Calculated properties

Task: estimate the r2SCAN meta-GGA result for Y3AuS6 (space group P-1).
Answer: root-mean-square displacement of sulfur atoms along a at 298 K 0.101 angstrom, rms displacement of S along the b axis at 298 K 0.089 angstrom and u_rms of S along c at 298 K 0.093 angstrom

Q: What does r2SCAN+rVV10 give for Mg2TeSe (space group Cm)?
A: The root-mean-square displacement of selenium atoms along a at 298 K is 0.119 angstrom, the rms displacement of Se along the b axis at 298 K is 0.120 angstrom and the u_rms of Se along c at 298 K is 0.125 angstrom.